crystal & case & theory & remark & forward activation energy [eV] & E_TS − E_FS [eV] & energy of reaction (final minus initial state) [eV] \\
\hline
trivalent silicon defect bonded to three oxygen atoms near the interface of SiO₂ on the polar faces of 4H-SiC & 4.6 Å into the amorphous SiO2 from interface 1, the Si face, (0001), of 4H-SiC against SiO2, total charge 0, reaction: Si• + H2 → Si-H + H & HSE06 & one path at one site in one model; this method missed its lab check & 0.46 & 0.16 & 0.30 \\
SiO₂ on (001)-oriented Si (structure model 2) & Si dangling bond (backed by three Si, a centre of the Pb family) near the interface, 1.1 Å into the Si from interface 1, total charge 0, reaction: Si-H → H in one of that atom's back bonds & RPBE & one path at one site in one model; the same calculation in HSE06 missed its lab check & 1.56 & 0.15 & 1.41 \\